Calculations on Au1 Co2 Hf2 (space group P4/mbm, no. 127) with DFT-PBEsol yield a mean atomic volume of 15.4 Å^3/atom.